Computed values

* KHf2S4 (P2/m, no. 10): r²SCAN+rVV10 electrons per atom (filled shells, K 3p) 6.0, band centre from the Fermi level (filled shells, K 3p) -15.22 eV, electrons per atom (filled shells, Hf 5d) 2.8, electrons per atom (filled shells, S 3p) 4.7, band centre from the Fermi level (filled shells, S 3p) -4.38 eV
* Rb3GeS3 (C2/m, no. 12): r²SCAN+rVV10 distance to the next valence band 0.33 eV